DFT results

MgHf4S8 (C2/m), neutral Hf vacancy (site 2 of 2), 26-atom cell; AM05; density of states within about 0.4 eV of the Fermi level: 0.035 states/eV per atom